DFT results

Compound; Space group; Theory; Bulk modulus [GPa]
palladium gallium silicide (Pd5Ga2Si); Pbam, orthorhombic; DFT (r2SCAN); 154
Co-Ru-Al compound CoRu6Al; P4/mmm, tetragonal; DFT (r2SCAN); 275
Sc8As4S3; C2/m, monoclinic; DFT (r2SCAN); 88
LiAgSiF6; P-31c, trigonal; r2SCAN+rVV10; 54
Fe4Ir; I4/m; DFT (r2SCAN); 206
FeSi-type ReSi; -; DFT (PBEsol); 269
Y2Cu5Al5; Pmmm; DFT (r2SCAN); 111
Y-Pd compound Y3Pd4; R-3, rhombohedral; DFT (r2SCAN); 99
double perovskite Sr2NiUO6; -; r2SCAN+U+rVV10; 135
Ho-Pt-In compound HoPtIn; P-62m, hexagonal; DFT (r2SCAN); 113
Y-Sn compound Y3Sn5; Fdd2, orthorhombic; DFT (r2SCAN); 63
silver cadmium indium selenide (AgCd2InSe4); I-42m, tetragonal; DFT (r2SCAN); 51